Calculated properties

## splitting by OH⁻ dissolved in water of the Si-Si bond between adjacent SiH2 units of the ring SiH2(SiH2)4 (a cluster standing in for amorphous silicon), plus 3 explicit H2O, etchant conc. 1 M, proceeding associatively
ωB97M-V/SMD//B3LYP-D4 results
remark: this method missed its lab check
gas-phase electronic part of the Gibbs energy barrier at 25 °C: -85.9 kJ/mol
continuum solvation part of the Gibbs energy barrier at 25 °C: 73.1 kJ/mol
zero-point part of the Gibbs energy barrier at 25 °C: 10.9 kJ/mol
thermal enthalpy part of the Gibbs energy barrier at 25 °C: -0.2 kJ/mol
entropic (-TΔS) part of the Gibbs energy barrier at 25 °C: 55.3 kJ/mol

## Ge-O bond-breaking step in wet etching of GeO (modeled by the Ge(OH)-OGeOH cluster) by liquid water, pure water, 3 explicit water molecules added, via the associative pathway
ωB97M-V/SMD//B3LYP-D4 results
remark: this method missed its lab check
gas-phase electronic part of the Gibbs energy barrier at 25 °C: 55.0 kJ/mol
continuum solvation part of the Gibbs energy barrier at 25 °C: -18.8 kJ/mol
zero-point part of the Gibbs energy barrier at 25 °C: -7.5 kJ/mol
thermal enthalpy part of the Gibbs energy barrier at 25 °C: -5.7 kJ/mol
entropic (-TΔS) part of the Gibbs energy barrier at 25 °C: 13.2 kJ/mol